When Sc3In3GaN7 (R3m) (+1% biaxial strain in the (0001) plane) is calculated with DFT-r2SCAN, the out-of-plane strain ε⊥ for the (0001) orientation is -0.461 %.
We ran DFT-HSE06 on BiSrAsO6 (#149) (+1.2% equibiaxial strain in (0001)) and found that its out-of-plane strain ε⊥ for the (0001) orientation is -1.027 %.
We ran DFT-PBEsol on EuMg2As2 (#164) (-1% equibiaxial strain in (0001)) and found that its out-of-plane strain ε⊥ for the (0001) orientation is 0.665 %.
We ran DFT-r2SCAN on SrMgC2O6 (R-3) (+2% biaxial strain in the (0001) plane) and found that its out-of-plane strain ε⊥ for the (0001) orientation is -2.281 %.
We ran DFT-r2SCAN on NiAs-type MgSe (P63/mmc) (+0.75% biaxial strain in the (0001) plane) and found that its out-of-plane strain ε⊥ for the (0001) orientation is -0.272 %.
We ran DFT-PBEsol on EuOH (#166) (-4.5% equibiaxial strain in (0001)) and found that its out-of-plane strain ε⊥ for the (0001) orientation is 3.373 %.
When ZrTi2Sr3O9 (#164) (+2.4% equibiaxial strain in (0001)) is calculated with DFT-r2SCAN, the out-of-plane strain ε⊥ for the (0001) orientation is -1.623 %.
When In4NAs3 (#160) (-1.6% equibiaxial strain in (0001)) is calculated with DFT-r2SCAN, the out-of-plane strain ε⊥ for the (0001) orientation is 1.026 %.